Calculated properties

Sn$_5$Mg (Cmmm, no. 65)
functional: DFT (PBEsol)
lowest optical phonon at the zone centre (negative if imaginary): 19.78 cm⁻¹